DFT results

| Crystal | Case | Method | Remark | ⁶⁷Zn quadrupolar coupling constant C_Q [MHz] |
|---|---|---|---|---|
| glassy InGaZnO₄ | Zn atom (bonded to 4 O; 3.92 Å from the defect) at an O vacancy (charge +2; the missing O was bonded to 1 In and 3 Zn; nearest metals Zn at 2.0 Å, Zn at 2.1 Å, In at 2.3 Å, Zn at 2.6 Å and In at 3.2 Å) | HSE06 on r2SCAN geometries | such values missed their lab check; a learned potential made the glass | 29.3 |